Computed values

Within PBEsol on r2SCAN+rVV10 geometries, a polar Pca2_1 Hf$_{0.5}$Zr$_{0.5}$O$_2$(001) slab between the Ti faces of two TiN(111) electrodes shorted together (8 cation planes thick, ordered alloy, rock-salt TiN strained to fit the film, abrupt single-domain model, polarization counted from cubic fluorite, polarized from bottom to top, with one added H atom between cation planes 3 and 4 from the bottom, one per 79 Å², neutral cell) (remark: not checked against measurements; the film became distorted at an interface) is found to have a formation energy of the inserted hydrogen atom relative to H$_2$ at 0 K, uncorrected of 1.72 eV.